DFT results

| crystal | space group | system | functional | result |
|---|---|---|---|---|
| Ni3In2Se2 | R-3m | -1.5% biaxial strain in the (11-20) plane | PET-OMAD-S (machine-learned potential) | E(ε) − E(0) 3.254 meV per atom; avg. in-plane stress (+ = tension) -2.170 GPa |
| Ag2PtF6 | R-3 | +1.5% shear strain between [1-100] and [0001] | PBEsol | E(ε) − E(0) 0.065 meV per atom; shear stress τ 0.096 GPa |
| Rb3KI4 | #65 | -1% biaxial strain parallel to (001) | WC | E(ε) − E(0) 0.590 meV per atom; avg. in-plane stress (+ = tension) -0.204 GPa |
| zinc blende AlN | - | under uniaxial strain of +1.5% in the [111] direction | r2SCAN | E(ε) − E(0) 3.155 meV per atom; uniaxial normal stress (compression negative) 6.726 GPa |
| ScCoIr2B2 | #66 | +1% biaxial strain parallel to (010) | PET-OMat-S (machine-learned potential) | E(ε) − E(0) 3.029 meV per atom; avg. in-plane stress (+ = tension) 3.966 GPa |
| rock salt InN | #225 | under uniaxial strain of +0.5% in the [111] direction | r²SCAN+rVV10 | E(ε) − E(0) 0.277 meV per atom; uniaxial normal stress (compression negative) 1.618 GPa |
| ThOsH6 | #166 | +3% biaxial strain parallel to (10-10) | PBEsol | E(ε) − E(0) 9.375 meV per atom; avg. in-plane stress (+ = tension) 5.724 GPa |
| SnSi7 | #121 | -3% biaxial strain parallel to (001) | rev-vdW-DF2 | E(ε) − E(0) 19.19 meV per atom; avg. in-plane stress (+ = tension) -4.814 GPa |
| Sn3Ge8Pb | #156 | -2.25% biaxial strain parallel to (11-20) | MACE-MPA-0 (machine-learned potential) | E(ε) − E(0) 8.999 meV per atom; avg. in-plane stress (+ = tension) -2.377 GPa |
| Sc2InGaN4 | #10 | +0.8% biaxial strain parallel to (001) | PBEsol | E(ε) − E(0) 1.812 meV per atom; avg. in-plane stress (+ = tension) 3.578 GPa |
| R-Nb2O5 | - | under uniaxial strain of +1% in the [010] direction | r2SCAN | E(ε) − E(0) 0.937 meV per atom; uniaxial normal stress (compression negative) 2.204 GPa |
| CdS | #136 | under uniaxial strain of -1.2% in the [110] direction | Stillinger-Weber (force field) | E(ε) − E(0) 1.386 meV per atom; uniaxial normal stress (compression negative) -1.370 GPa |
| CdAlSiN3 | P21 | +3% biaxial strain in the (100) plane, other dimensions held | PBEsol | E(ε) − E(0) 27.32 meV per atom; avg. in-plane stress (+ = tension) 12.14 GPa |
| Ag2SnGeBr6 | #146 | under uniaxial strain of -1.5% in the [0001] direction | r2SCAN | E(ε) − E(0) 0.212 meV per atom; uniaxial normal stress (compression negative) -0.136 GPa |
| rhombohedral Ca3SiO5 | - | under uniaxial strain of +1% in the [0001] direction | rigid-ion Morse (force field) | E(ε) − E(0) 0.543 meV per atom; uniaxial normal stress (compression negative) 1.241 GPa |
| ScAl3N4 | #38 | +2% biaxial strain parallel to (010), zero out-of-plane strain | PBEsol | E(ε) − E(0) 11.46 meV per atom; avg. in-plane stress (+ = tension) 7.925 GPa |